Simulation summary

Q: What does a collision-limit estimate on CCSD(T)//PBE0-D3(BJ) give for the gas-phase reaction CoCp(chd) → CoCp + chd (chd: 1,3-cyclohexadiene) (remark: not checked against measurements; a large T1 diagnostic; the program warned about an electronic state)?
A: The log10 of an upper bound on the high-pressure rate constant in s⁻¹ (200 °C) is -16.5, the log10 of an upper bound on the high-pressure rate constant in s⁻¹ (300 °C) is -10.2 and the log10 of an upper bound on the high-pressure rate constant in s⁻¹ (400 °C) is -5.7.

Task: estimate the a collision-limit estimate on PBE0-D3(BJ) result for the gas-phase reaction Pd(dmp)2 → Pd(dmp) + dmp (dmp: 3-dimethylaminopropyl) (remark: not checked against measurements).
Answer: log10 of an upper bound on the high-pressure rate constant in s⁻¹ (200 °C) -13.0, log10 of an upper bound on the high-pressure rate constant in s⁻¹ (300 °C) -6.7 and log10 of an upper bound on the high-pressure rate constant in s⁻¹ (400 °C) -2.3

Task: estimate the a collision-limit estimate on CCSD(T)//PBE0-D3(BJ) result for the gas-phase reaction Ge(nPr)4 → Ge(nPr)3 + nPr (remark: not checked against measurements).
Answer: log10 of an upper bound on the high-pressure rate constant in s⁻¹ (200 °C) -14.9, log10 of an upper bound on the high-pressure rate constant in s⁻¹ (300 °C) -8.5 and log10 of an upper bound on the high-pressure rate constant in s⁻¹ (400 °C) -4.0

Q: What does a collision-limit estimate on r2SCAN-D4//PBE0-D3(BJ) give for the gas-phase reaction Pt(CO)3 → Pt(CO)2 + CO (remark: not checked against measurements)?
A: The log10 of an upper bound on the high-pressure rate constant in s⁻¹ (200 °C) is 5.4, the log10 of an upper bound on the high-pressure rate constant in s⁻¹ (300 °C) is 7.5 and the log10 of an upper bound on the high-pressure rate constant in s⁻¹ (400 °C) is 9.0.

Task: estimate the a collision-limit estimate on PBE0-D3(BJ) result for the gas-phase reaction Co(CO)2(NO)(NH3) → Co(CO)2(NO) + NH3 (remark: not checked against measurements).
Answer: log10 of an upper bound on the high-pressure rate constant in s⁻¹ (200 °C) 7.0, log10 of an upper bound on the high-pressure rate constant in s⁻¹ (300 °C) 8.8 and log10 of an upper bound on the high-pressure rate constant in s⁻¹ (400 °C) 10.1

Q: What does a collision-limit estimate on ωB97M(2)//PBE0-D3(BJ) give for the gas-phase reaction Pt(CO)4 → Pt(CO)3 + CO (remark: not checked against measurements; at the collision or kT/h limit)?
A: The log10 of an upper bound on the high-pressure rate constant in s⁻¹ (400 °C) is 13.1.

Q: What does a collision-limit estimate on ωB97M-V//PBE0-D3(BJ) give for the gas-phase reaction Si(NMe2)3(OCH2CF3) → Si(NMe2)3 + OCH2CF3 (remark: not checked against measurements)?
A: The log10 of an upper bound on the high-pressure rate constant in s⁻¹ (200 °C) is -36.7, the log10 of an upper bound on the high-pressure rate constant in s⁻¹ (300 °C) is -26.6 and the log10 of an upper bound on the high-pressure rate constant in s⁻¹ (400 °C) is -19.5.

Task: estimate the a collision-limit estimate on CCSD(T)//PBE0-D3(BJ) result for the gas-phase reaction SiH3(OiPr) → SiH3 + OiPr (remark: not checked against measurements).
Answer: log10 of an upper bound on the high-pressure rate constant in s⁻¹ (200 °C) -33.4, log10 of an upper bound on the high-pressure rate constant in s⁻¹ (300 °C) -24.3 and log10 of an upper bound on the high-pressure rate constant in s⁻¹ (400 °C) -18.0

Q: What does a collision-limit estimate on r2SCAN-D4//PBE0-D3(BJ) give for the gas-phase reaction ZnMe(CH2Ph) → ZnMe + CH2Ph (remark: not checked against measurements)?
A: The log10 of an upper bound on the high-pressure rate constant in s⁻¹ (200 °C) is -7.6, the log10 of an upper bound on the high-pressure rate constant in s⁻¹ (300 °C) is -3.1 and the log10 of an upper bound on the high-pressure rate constant in s⁻¹ (400 °C) is 0.1.

Task: estimate the a collision-limit estimate on r2SCAN-D4//PBE0-D3(BJ) result for the gas-phase reaction WCl2(NH2)4 → WCl2(NH2)3 + NH2 (remark: not checked against measurements).
Answer: log10 of an upper bound on the high-pressure rate constant in s⁻¹ (200 °C) -3.7, log10 of an upper bound on the high-pressure rate constant in s⁻¹ (300 °C) 0.2 and log10 of an upper bound on the high-pressure rate constant in s⁻¹ (400 °C) 2.8

Q: What does a collision-limit estimate on ωB97M-V//PBE0-D3(BJ) give for the gas-phase reaction SnCl3(NEt2) → SnCl2(NEt2) + Cl (remark: not checked against measurements)?
A: The log10 of an upper bound on the high-pressure rate constant in s⁻¹ (200 °C) is -18.8, the log10 of an upper bound on the high-pressure rate constant in s⁻¹ (300 °C) is -12.4 and the log10 of an upper bound on the high-pressure rate constant in s⁻¹ (400 °C) is -8.0.

Task: estimate the a collision-limit estimate on PBE0-D3(BJ) result for the gas-phase reaction Ge(NMe2) → Ge + NMe2 (remark: not checked against measurements).
Answer: log10 of an upper bound on the high-pressure rate constant in s⁻¹ (200 °C) -16.5, log10 of an upper bound on the high-pressure rate constant in s⁻¹ (300 °C) -10.7 and log10 of an upper bound on the high-pressure rate constant in s⁻¹ (400 °C) -6.7